Computed values

rev-vdW-DF2 predicts that the reaction MoI2* + H* → MoI* + HI* on Mo(111) (remark: this method missed its lab check; a much lower path may exist; no saddle was found on the path) has a maximum energy along the proposed reaction path, relative to the separately adsorbed reactants of 3.02 eV. rev-vdW-DF2 gives the Langmuir–Hinshelwood step HCl* + O* → OH* + Cl* on Al/Rh-terminated RhAl(110) (remark: this method missed its lab check; no saddle, as the path falls straight to the products; the top lies below the separated reactants or products) a maximum energy along the proposed reaction path, relative to the separately adsorbed reactants of -0.11 eV. RPBE//rev-vdW-DF2 predicts that the reaction of adsorbed Ta(NH)I₂ with adsorbed H to form adsorbed Ta(NH)I and HI on the N-terminated (101̄1) surface of ε-TaN (remark: no saddle, and the path may rise further) has a maximum energy along the proposed reaction path, relative to the separately adsorbed reactants of 2.68 eV. RPBE//rev-vdW-DF2 gives the reaction ScI2* + H* → ScI* + HI* on Al/Sc-terminated Al3Sc(111) (remark: no saddle, and the path may rise further; the top lies below the separated reactants or products) a maximum energy along the proposed reaction path, relative to the separately adsorbed reactants of 2.44 eV.